DFT (r2SCAN) predicts that LaHO [P4/nmm] (at 300 K) has a lattice thermal conductivity (kL) of 12 W m-1 K-1, a κ_lat without phonon-isotope scattering of 12 W m-1 K-1, a lattice thermal conductivity at a grain size of 100 nm of 5.7 W m-1 K-1, a lattice thermal diffusivity of 6.7 mm²/s, an isochoric heat capacity Cv of 1.83 MJ/(m³ K) and a heat-capacity-weighted anharmonic linewidth (% of frequency) of 2.0.